Calculated properties

compound; symmetry; case; functional; defect's formation energy in mid-gap, under the growth that favours it [eV]
rhombohedral BaSiO3; R-3m; Zn on the Si site (Zn_Si); the study of a defect (r²SCAN, against HSE06's band edges, with one trapped carrier's self-interaction removed); -2.38
chalcopyrite AgInS2; I-42d; Cu on Ag's site; the study of a defect (r²SCAN, against HSE06's band edges, with one trapped carrier's self-interaction removed); 0.12